DFT (LDA) gives Mn2CoGe [P4/mmm] a DOS within ~0.2 eV of E_F of 0.830 states/eV per atom, a mean Fermi speed of 2.273 10⁵ m/s, a spin polarisation near the Fermi level of -20.11 % and a maximum spin magnetic moment on a single atom of 2.402 Bohr magnetons.
vdW-DF-cx gives CdAg₄As₂ (cadmium silver arsenide) [R3̄m] a DOS within ~0.2 eV of E_F of 0.206 states/eV per atom.
HSE12s gives MoCo3B2 [P6/mmm] a DOS within ~0.2 eV of E_F of 0.289 states/eV per atom.
DFT (LDA) gives intermetallic Hf₄ZrRh [P4/mmm] (-1% uniaxial strain along [001]) a DOS within ~0.2 eV of E_F of 1.046 states/eV per atom.
hybrid DFT (HSE06) gives B2 MnPd (remark: not the ground state) a DOS within ~0.2 eV of E_F of 0.391 states/eV per atom, a spin polarisation near the Fermi level of -27.88 % and a maximum spin magnetic moment on a single atom of 4.496 Bohr magnetons. In experiments on MnPd (CuAuI type, P4/mmm), the ordered moment is 4.4 μB (for Mn, 298 K, neutron diffraction).
DFT-PBEsol predicts that ScCu3O6 [Cmmm] (-1% uniaxial strain along [010]) has a DOS within ~0.2 eV of E_F of 0.677 states/eV per atom, a strain energy of 0.805 meV per atom and an axial stress under uniaxial loading (tensile positive) of -2.378 GPa.
DFT (r2SCAN) predicts that intermetallic TmZnSn [P6₃/mmc] (remark: doubtful: the cells may be in different spin or electronic states, so their differences needn't come from the stated change) has a DOS within ~0.2 eV of E_F of 2.034 states/eV per atom, a spin polarisation near the Fermi level of -81.72 % and a maximum spin magnetic moment on a single atom of 1.413 Bohr magnetons.
TM predicts that intermetallic Ni₃In₂ [P3̄m1] has a DOS within ~0.2 eV of E_F of 0.818 states/eV per atom.
hybrid DFT (HSE06) predicts that Sn2Cd2S3Te [P4mm] has a DOS within ~0.2 eV of E_F of 0.042 states/eV per atom.
LDA (VWN) gives Fe₅Si (iron silicide) [P4/mmm] a DOS within ~0.2 eV of E_F of 1.028 states/eV per atom, a spin polarisation near the Fermi level of -15.64 % and a maximum spin magnetic moment on a single atom of 2.470 Bohr magnetons.
SCAN gives intermetallic TiPt₂Al [P4/mmm] (-2% biaxial strain in the (001) plane) a DOS within ~0.2 eV of E_F of 0.467 states/eV per atom, a mean Fermi speed of 4.736 10⁵ m/s and an average in-plane stress (σ_xx + σ_yy)/2 (tensile > 0) of -5.223 GPa.
DFT-PBEsol predicts that intermetallic HfRh₅ [Cmmm] (on the lattice of TiRh5) has a DOS within ~0.2 eV of E_F of 1.047 states/eV per atom.
DFT (r2SCAN) predicts that Sr₂ReRhO₆ (strontium rhenium rhodium oxide) [R3̄] has a DOS within ~0.2 eV of E_F of 0.224 states/eV per atom, a spin polarisation near the Fermi level of 85.98 % and a maximum spin magnetic moment on a single atom of 1.375 Bohr magnetons.
DFT (LDA) gives intermetallic Au₅In₂Sn₂ [P3̄m1] (at 0.5 GPa) (remark: doubtful: it relaxed to a cell whose proportions differ from the given one's by over 8%) a DOS within ~0.2 eV of E_F of 0.302 states/eV per atom.
WC gives intermetallic CuAl₆ [I4/mmm] (-2.25% biaxial strain in the (001) plane) a DOS within ~0.2 eV of E_F of 0.359 states/eV per atom.
DFT (LDA) predicts that intermetallic MoCu₂ [I4/mmm] has a DOS within ~0.2 eV of E_F of 0.640 states/eV per atom and a mean Fermi speed of 5.286 10⁵ m/s.
DFT (r2SCAN) predicts that InB₄P₄Sb [R3m] has a DOS within ~0.2 eV of E_F of 0.151 states/eV per atom.
LAK predicts that Hf₂TaS₂Se₄ [P3m1] has a DOS within ~0.2 eV of E_F of 0.293 states/eV per atom.
MGGAC predicts that LuNi₃Si₂ (lutetium nickel silicide) [P6/mmm] (+1.5% biaxial strain in the (0001) plane, other dimensions held) has a DOS within ~0.2 eV of E_F of 0.603 states/eV per atom.
DFT (r2SCAN) gives In₂GaP₂As [Immm] (at 5 GPa) a DOS within ~0.2 eV of E_F of 0.475 states/eV per atom.
BEEF-vdW predicts that intermetallic Ru₃Ni₂Cu [P4mm] has a DOS within ~0.2 eV of E_F of 1.327 states/eV per atom.
hybrid DFT (HSE06) gives ZrNi₂Sb (zirconium nickel antimonide) [P6₃/mmc] a DOS within ~0.2 eV of E_F of 0.475 states/eV per atom.
DFT-PBEsol predicts that intermetallic PtAgCuAl [Pmmm] (+0.8% biaxial strain in the (001) plane) has a DOS within ~0.2 eV of E_F of 0.380 states/eV per atom, a mean Fermi speed of 6.908 10⁵ m/s, a strain energy of 1.217 meV per atom and an average in-plane stress (σ_xx + σ_yy)/2 (tensile > 0) of 1.732 GPa.
HISS gives intermetallic PtCo₃Pd [Imm2] (on the lattice of FeCo3Pd) a DOS within ~0.2 eV of E_F of 0.272 states/eV per atom, a spin polarisation near the Fermi level of -30.72 % and a maximum spin magnetic moment on a single atom of 2.317 Bohr magnetons.
DFT (r2SCAN) predicts that intermetallic V₃Co₇ [C2/m] (-1% biaxial strain in the (100) plane) has a DOS within ~0.2 eV of E_F of 0.858 states/eV per atom, a strain energy of 3.411 meV per atom and an average in-plane stress (σ_xx + σ_yy)/2 (tensile > 0) of -5.142 GPa.
DFT-PBEsol predicts that PdNiCuSn [Pmmm] (+3.6% shear strain between [001] and [010]) has a DOS within ~0.2 eV of E_F of 0.436 states/eV per atom, a mean Fermi speed of 5.820 10⁵ m/s, a strain energy of 3.250 meV per atom and a stress in shear of 2.225 GPa.
MGGAC gives intermetallic MnAu₆Ag₂ [C2/m] (-2.4% biaxial strain in the (100) plane) a DOS within ~0.2 eV of E_F of 0.266 states/eV per atom and a maximum spin magnetic moment on a single atom of 4.277 Bohr magnetons.
DFT (LDA) gives intermetallic Zr₂Zn₃Al₃ [Pmmm] a DOS within ~0.2 eV of E_F of 0.298 states/eV per atom.
TASK predicts that ZrTaNb6 [Amm2] (+3.6% shear strain between [001] and [010]) has a DOS within ~0.2 eV of E_F of 1.329 states/eV per atom.
DFT-PBEsol gives VIr₄Si₅ (vanadium iridium silicide) [P3m1] a DOS within ~0.2 eV of E_F of 0.446 states/eV per atom.
DFT-PBEsol predicts that Nb5Ni2 [I4/mmm] (at 4 GPa) has a DOS within ~0.2 eV of E_F of 0.997 states/eV per atom.
optB88-vdW gives TiMoGe2Si2 [F222] a DOS within ~0.2 eV of E_F of 0.408 states/eV per atom.